DFT results

Crystal, System, Theory, Remark, Result
polar orthorhombic (Pca21) ZrO2 with Sc on 12.5% of the cation sites and compensating vacancies on 3.12% of the O sites, "(001) film at +2% biaxial strain, one quasi-random Zr28Sc4O62 cell", PBEsol, not checked against measurements, "mean static dielectric constant at fixed strain 31.1; ε_zz^S (static, z along the film normal) 37.4; mean optical dielectric constant 5.37; low-frequency dielectric constant along [100], the long axis, at constant strain 23.5; constant-strain static dielectric constant, b-axis component 32.4; polar-axis (c) static dielectric constant, strain-clamped 37.4"
"lanthanum and molybdenum co-doped HfO2, monoclinic P21/c polymorph, 12.5% and 6.25% of cation sites respectively", "stress-free, one quasi-random Hf26La4Mo2O64 cell", r²SCAN+rVV10, the monoclinic phase is strongly distorted, mean static dielectric constant at fixed strain 28.5; lowest eigenvalue of the clamped static dielectric tensor 18.2; intermediate principal clamped static permittivity ε^S 29.1; largest principal static dielectric constant at fixed strain 38.2
perovskite BaTiO3 with 1 Si for Ti in 8 formula units, "stress-free, space group Cm, pseudocubic axes a ≤ b ≤ c, single domain at 0 K and fixed strain", r²SCAN+rVV10 with PBEsol's Born charges and ε∞, "this method missed its lab check; functionals give different forms of the perovskite cell; functionals disagree over twofold along one direction; functionals disagree on how polar it is; the cell is polar, so this may be a frozen ferroelectric's response", average total (electronic + ionic) dielectric constant 38.7; static dielectric constant ε_0 in the a direction 65.8; static dielectric constant along b 25.1; static dielectric tensor component ε_cc 25.1
"tetragonal P42/nmc phase of ZrO2 with Y (12.5% of cation sites) and Si (6.25% of cation sites), charge-balanced by vacancies on 3.12% of the O sublattice", "stress-free, one quasi-random Zr26Y4Si2O62 cell", LDA, "the same calculation in r2SCAN+rVV10 missed its lab check; the tetragonal cell is distorted, and is tetragonal only on average", mean static dielectric constant at fixed strain 29.4; lowest eigenvalue of the clamped static dielectric tensor 26.0; intermediate principal clamped static permittivity ε^S 28.9; largest principal static dielectric constant at fixed strain 33.5